{"compound": "amorphous indium gallium zinc oxide with an atomic ratio of In:Ga:Zn = 1:2:1", "system": "H atom (no metal; nearest O at 2.44 and 2.65 Å; H at 0.748 Å) at an O vacancy with two H 2.4 and 2.7 Å away (charge +1; as H2; the missing O was bonded to 1 In, 1 Ga and 1 Zn; the metals nearest to the vacant site are Ga at 2.0 Å, Zn at 2.0 Å, In at 2.9 Å, Ga at 3.1 Å and Ga at 3.2 Å)", "method": "LAK on r2SCAN geometries", "remark": "not checked against measurements; a learned potential made the glass; this form is never the stable one in HSE06", "isotropic ¹H HFCC [MHz]": 45.3, "principal value of A(¹H) with the smallest magnitude [MHz]": 42.7, "principal hyperfine parameter A_ii of ¹H (second largest in magnitude) [MHz]": 44.5, "¹H hyperfine interaction along the principal axis of strongest coupling [MHz]": 48.7}
{"compound": "amorphous InGaZnO4", "system": "H atom (neighbours Zn at 1.69 Å (which has 3 O), Zn at 1.77 Å (3 O); nearest O at 2.63 and 2.79 Å) at an O vacancy holding one H (charge 0; as H on metal; the missing O was bonded to 1 Ga and 3 Zn; nearest metals Zn at 1.7 Å, Zn at 1.9 Å, Ga at 2.1 Å, Zn at 2.2 Å and In at 3.4 Å)", "method": "LAK on r2SCAN geometries", "remark": "not checked against measurements; a learned potential made the glass; it may ionize in a larger cell; this form is never the stable one in HSE06", "isotropic ¹H HFCC [MHz]": 233, "principal value of A(¹H) with the smallest magnitude [MHz]": 229, "principal hyperfine parameter A_ii of ¹H (second largest in magnitude) [MHz]": 232, "¹H hyperfine interaction along the principal axis of strongest coupling [MHz]": 237}
{"compound": "amorphous indium gallium zinc oxide with an atomic ratio of In:Ga:Zn = 1:1:2", "system": "H atom (neighbours In at 1.80 Å (which has 5 O); nearest O at 2.41 and 2.67 Å) at an O vacancy with one H 4.0 Å away (charge 0; as H on metal; the missing O was bonded to 2 In and 2 Zn; the metals nearest to the vacant site are Ga at 1.8 Å, In at 2.0 Å, Zn at 2.1 Å, Zn at 2.8 Å and Zn at 3.3 Å)", "method": "LAK on r2SCAN geometries", "remark": "not checked against measurements; a learned potential made the glass; this form is never the stable one in HSE06", "isotropic ¹H HFCC [MHz]": 12.7, "principal value of A(¹H) with the smallest magnitude [MHz]": 11.4, "principal hyperfine parameter A_ii of ¹H (second largest in magnitude) [MHz]": 12.2, "¹H hyperfine interaction along the principal axis of strongest coupling [MHz]": 14.5}
{"compound": "amorphous indium zinc oxide with an atomic In:Zn ratio of 1:5", "system": "H atom (neighbours Zn at 1.69 Å (which has 3 O), Zn at 1.76 Å (4 O); nearest O at 2.41 and 2.55 Å) at an O vacancy with one H 2.7 Å away (charge 0; as H on metal; the missing O was bonded to 1 In and 2 Zn; the metals nearest to the vacant site are In at 1.7 Å, Zn at 2.2 Å, Zn at 2.5 Å, Zn at 2.6 Å and Zn at 3.1 Å)", "method": "HSE06 on r2SCAN geometries", "remark": "not checked against measurements; a learned potential made the glass; this form is never the stable one in HSE06", "isotropic ¹H HFCC [MHz]": 56.7, "principal value of A(¹H) with the smallest magnitude [MHz]": 55.0, "principal hyperfine parameter A_ii of ¹H (second largest in magnitude) [MHz]": 55.3, "¹H hyperfine interaction along the principal axis of strongest coupling [MHz]": 59.9}
{"compound": "amorphous gallium zinc oxide with an atomic Ga:Zn ratio of 2:1", "system": "H atom (neighbours Ga at 1.69 Å (which has 2 O), Zn at 1.83 Å (4 O); nearest O at 2.58 and 2.77 Å) at an O vacancy holding one H (charge 0; as H on metal; the missing O was bonded to 2 Ga and 1 Zn; nearest metals Zn at 1.7 Å, Ga at 2.1 Å, Ga at 2.5 Å, Ga at 3.0 Å and Ga at 3.2 Å)", "method": "r²SCAN", "remark": "not checked against measurements; a learned potential made the glass; it may ionize in a larger cell; this form is never the stable one in HSE06", "isotropic ¹H HFCC [MHz]": 109, "principal value of A(¹H) with the smallest magnitude [MHz]": 103, "principal hyperfine parameter A_ii of ¹H (second largest in magnitude) [MHz]": 104, "¹H hyperfine interaction along the principal axis of strongest coupling [MHz]": 120}
{"compound": "amorphous gallium zinc oxide with an atomic Ga:Zn ratio of 1:5", "system": "H atom (neighbours Zn at 1.74 Å (which has 3 O), Zn at 1.80 Å (3 O), Ga at 2.15 Å (3 O); nearest O at 2.55 and 2.60 Å) at an O vacancy holding one H (charge 0; as H on metal; the missing O was bonded to 1 Ga and 2 Zn; nearest metals Ga at 1.6 Å, Zn at 1.9 Å, Zn at 1.9 Å, Zn at 2.9 Å and Ga at 3.2 Å)", "method": "LAK on r2SCAN geometries", "remark": "not checked against measurements; a learned potential made the glass; it may ionize in a larger cell; this form is never the stable one in HSE06", "isotropic ¹H HFCC [MHz]": 205, "principal value of A(¹H) with the smallest magnitude [MHz]": 200, "principal hyperfine parameter A_ii of ¹H (second largest in magnitude) [MHz]": 201, "¹H hyperfine interaction along the principal axis of strongest coupling [MHz]": 214}